Simulation summary

With rev-vdW-DF2, we obtain for the SiH2OC(CH3)(CHC(CH3)(O)) adsorbate on Mo(111) (remark: this method missed its lab check; some starts fell apart, so it may be short-lived) a reaction energy of formation from gaseous CH4, H2O, SiH4 and H2 of 0.44 eV.

Calculations on the elementary step Si2H6* + * → SiH3SiH2* + H* on tetragonal WSi2(112) with Si termination with harmonic transition-state theory on RPBE//rev-vdW-DF2 yield a log10 of the reverse rate constant in s⁻¹ at 300 °C, per site at unit coverages of -1.2 and a log₁₀ of the surface reaction probability per collision from the gas phase at 300 °C of -8.2.

With optB88-vdW on rev-vdW-DF2 geometries, we obtain for an ordered monolayer of the phosphonic acid C4H11O3P (R-PO(OH)2 → RPO3H* + ½ H2, R = butyl) on clean Ta(110) (remark: not checked against measurements; a small difference, which magnifies errors; at one density or more, a proton has passed between the heads, so the equation gives their average form) a differential reaction energy per molecule from 4.35 to 5.21 molecules/nm² (negative = favorable) of -2.2 eV.

With rev-vdW-DF2, we obtain for the sublimation In2(C7H17N2O)2(Me)4(s) → In2(C7H17N2O)2(Me)4(g) (C7H17N2O has SMILES CN(C)CC([O-])CN(C)C) (molecular crystal, space group P-1, 1 formula unit per primitive cell, an ordered model of a disordered crystal) (remark: this method missed its lab check on differences between like compounds; probably too high, as the crystal has no thermal expansion or disorder; a very soft mode may overstate the entropy and pressure) an entropy of sublimation at 298 K and 1 bar of 237 J/(mol K).

With r2SCAN meta-GGA, we obtain for a Ga atom (bonded to 4 O; 3.62 Å from the defect) at an O vacancy (charge +2; the missing O was bonded to 1 Ga and 2 Zn; nearest metals Ga at 2.0 Å, Zn at 2.1 Å, Zn at 2.7 Å, Ga at 3.1 Å and Ga at 3.1 Å) in amorphous InGaZnO4 (cooled at 3 K/ps) (remark: such values missed their lab check; a learned potential made the glass; the structure isn't a minimum in HSE06; includes a lasting rearrangement of the glass) a ⁷¹Ga quadrupole coupling C_Q (eQV_zz/h) of -21.8 MHz and an electric-field-gradient (EFG) asymmetry η of 0.25.

Calculations on the reaction Ti(CH3)2Cp2* → Ti(cyclo[CCHCHCHCH])(CH3)2(Cp)* + H* on Si-terminated TiSi(210) (axes b < c < a) with rev-vdW-DF2 (remark: this method puts whole depositions too far uphill) yield a reaction energy relative to isolated adsorbed species, without coadsorbate interactions of -0.54 eV.

Calculations on Fe:HfO2 in the antipolar Pbca phase, 6.25 cation% Fe, with compensating V_O on 1.56% of O sites (stress-free, one quasi-random Hf30Fe2O63 cell) with HSE06 on r2SCAN+rVV10 geometries (remark: not checked against measurements) yield a calculated band gap Eg (counting any defect levels) of 3.74 eV.

With ωB97M-V//ωB97X-D3(BJ), we obtain for the gas-phase protolysis Ir(acac)(CO)2 + N2H4 → Ir(NH2NH)(CO)2 + Hacac (Hacac: acetylacetone (enol), acac: acetylacetonate) a ratio of the Eckart tunneling-corrected to the uncorrected rate constant for the highest TS at 100 °C of 1, a ratio of the Eckart tunneling-corrected to the uncorrected rate constant for the highest TS at 200 °C of 1, a ratio of the Eckart tunneling-corrected to the uncorrected rate constant for the highest TS at 300 °C of 1 and a ratio of the Eckart tunneling-corrected to the uncorrected rate constant for the highest TS at 400 °C of 1.

Calculations on a free-standing (0001) film of 4 cation layers cut from layered hexagonal (P63/mmc) AlN (indexed on a 3.3 × 3.3 × 4.1 Å cell, bare) with r2SCAN+rVV10 (remark: not checked against measurements) yield a tensile surface stress along the 3.29 Å in-plane lattice vector (compression negative) of 4.55 N/m, a surface stress component perpendicular to the 3.29 Å axis (positive in tension) of 4.55 N/m and an absolute value of the shear surface stress τxy with x parallel to the 3.29 Å lattice vector of 0.00 N/m.

With r2SCAN+rVV10, we obtain for substitutional defect Se_S in an unsupported GaS sheet one monolayer thick (remark: not checked against measurements) a charge-neutral formation energy, solid Se and α-S references of 0.24 eV.

Calculations on gaseous RuFCl⁺ (quartet, cation of: chlorofluororuthenium) with B2GP-PLYP-D3(BJ)//ωB97X-D3(BJ) (remark: the doublet is spin-contaminated, so the true gap may differ much) yield a ΔE_elec (doublet − quartet) of 0.53 eV.

Calculations on dissociative electron ionisation of an isolated AlCl2(NSi2H6) molecule giving neutral AlCl(NSi2H6), Cl⁺ and 2 outgoing electrons with B2GP-PLYP-D3(BJ)//ωB97X-D3(BJ) (remark: not checked against measurements) yield an Eth (thermochemical, 0 K) of 17.88 eV.

Calculations on the gas-phase reaction WO(NMe2)4 → W(O)H(NMe2)3 + MeN=CH2 with CCSD(T)//PBE0-D3(BJ) (remark: not checked against measurements) yield a one-step activation enthalpy at 298 K of 153.1 kJ mol⁻¹.

Calculations on the adsorbed product of the step OMe* → O* + CH3* (earlier: OMe is adsorbed alone) on bare Ru(0001) (coverage 0.99 per nm²) with r2SCAN on r2SCAN+rVV10 geometries (remark: the product may have lower forms) yield a work function after adsorption of 4.73 eV.

With LDA on r2SCAN+rVV10 geometries, we obtain for a free-standing (011) film of 8 cation layers cut from polar orthorhombic (Pca21) ZrO2 (polar axis c, with 3 HF taken up on each face per 38 Å² cell) (remark: not checked against measurements) a relative energy of the parent bulk polymorph, referenced to bulk monoclinic P21/c of 40.1 meV per cation.

With DD-PBE0 on r2SCAN geometries, we obtain for ruthenium interstitial in amorphous Si4O5N2 (charge +1, Fermi level at mid-gap, mean over cells' lowest sites) (remark: not checked against measurements; a learned potential made the glass) an E_sol (ref. free Ru atom) of -2.33 eV.